Computed values

BaMgPtAg in R3m was studied in r2SCAN, where its Pt-site V_zz equals 14.0 ×10²¹ V/m² and its electric field gradient asymmetry η at the platinum nucleus equals 0.00.
Sr3Te2S in P-3m1 was studied in HSE06 + spin-orbit coupling, where its intrinsic σ/τ along the a axis at 900 K equals 1.3e-05 ×10¹⁸ per Ω m s and its intrinsic c-axis conductivity per unit relaxation time (σ_c/τ) at T = 900 K equals 8.5e-06 ×10¹⁸ per Ω m s.
LaCoNi in Imma was studied in r2SCAN + spin-orbit coupling, where its MAE per unit volume equals 0.35 MJ/m³ and its MCA energy equals 0.11 meV per magnetic atom.
Within r2SCAN + spin-orbit coupling, MnCl2·4H2O in P2_1/c is found to have an orbital moment per Mn atom for M ∥ [1 0 −0.07] of 0.003 μB and a m_orb(Mn) for M ∥ b of 0.002 μB.
the interface between La(111) and Ga2O3(100) (β-gallia type) was studied in r2SCAN+rVV10 (remark: this method failed its lab check), where its Young contact angle θ_Y equals 46 deg.
SnSbO4 in Cmmm (at 600 K) was studied in r2SCAN, where its 4ph percentage of the scattering rate of heat-carrying modes equals 13 and its percentage of κ_lat carried by phonon coherences equals 21.
Within r2SCAN, the 189Os nuclear gamma resonance (NGR) spectrum of Ba3NiOs2O9 in P-3m1 is found to have an eQV_zz(Os) of -0.69 mm/s, an Os-site V_zz of -0.97 ×10²¹ V/m² and an electric field gradient asymmetry η at the osmium nucleus of 0.00.
Within r2SCAN + spin-orbit coupling, Zr4Fe5Al in P4/mmm is found to have a MAE per unit volume of 0.13 MJ/m³ and a MCA energy of 0.026 meV per magnetic atom.
AgAu2Zn6 in C2/m was studied in r2SCAN, where its Au-site V_zz equals 18.4 ×10²¹ V/m², its electric field gradient asymmetry η at the gold nucleus equals 0.37, its Au quadrupolar coupling magnitude equals 244 MHz and its max. NQR freq. (Au) equals 125 MHz.
The 197Au nuclear gamma resonance (NGR) spectrum of Ca2Ag5Au4 in Fmmm was studied in r2SCAN, where its electric quadrupole splitting at the gold nucleus equals -2.09 mm/s, its Au-site V_zz equals -19.6 ×10²¹ V/m² and its electric field gradient asymmetry η at the gold nucleus equals 0.16.
Within r2SCAN, RhPtAl in Pnma is found to have a Pt-site V_zz of 7.77 ×10²¹ V/m² and an electric field gradient asymmetry η at the platinum nucleus of 0.55.
An O vacancy in Na3VO4·3H2O in R3 (Wyckoff position 3a (0, 0, 0.81)) was studied in r2SCAN with HSE06 band edges (remark: further charges may be stable), where its (+2/+1) thermodynamic transition level above the valence band edge equals 3.51 eV, its (+2/+1) thermodynamic transition level below the conduction band edge equals 2.19 eV, its (+1/0) thermodynamic transition level above the valence band edge equals 3.67 eV and its (+1/0) thermodynamic transition level below the conduction band edge equals 2.04 eV.
Within r2SCAN, the 193Ir nuclear gamma resonance (NGR) spectrum of Er5Ir4Si10 in P4/mbm is found to have an electric quadrupole splitting at the iridium nucleus of -1.33 mm/s, an Ir-site V_zz of -8.27 ×10²¹ V/m² and an electric field gradient asymmetry η at the iridium nucleus of 0.53.
Within r2SCAN+rVV10 with HSE06 band edges, monolayer Bi2Se3/Pd(111) (remark: the sheet didn't stay whole; this method failed a lab check: a barrier's change between two contacts, against spectra) is found to have a Schottky barrier height for electrons of -0.567 eV and a Schottky barrier height for holes of 1.339 eV.
Within r2SCAN, Nb2Mn3Ir in C2 is found to have a volume of 15.0 Å^3/atom.
Mg2IrAg2 in I4/mmm was studied in r2SCAN, where its Ir-site V_zz equals 10.7 ×10²¹ V/m² and its electric field gradient asymmetry η at the iridium nucleus equals 0.00.